Computed values

Formula & Symmetry & Theory & Result \\
\hline
Ba$_4$BiSbO & Cmcm, No. 63 & r²SCAN+rVV10 & m$_e$*[100] 0.18 m_e; c-axis electron effective mass 0.18 m_e; m$_e$* along b 0.85 m_e \\
Co-Rh-Ga compound Co$_2$RhGa$_4$ & I4/mmm, No. 139 & DFT (r2SCAN) & Drude plasma frequency 4.73 eV; Fermi velocity v$_F$ (rms) 5.73 ×10⁵ m/s; ρ$_0$ × λ 13.6 ×10⁻¹⁶ Ω m²; smallest principal plasma frequency 4.10 eV; largest principal plasma frequency 5.02 eV; ρλ along the most favorable axis 12.0 ×10⁻¹⁶ Ω m² \\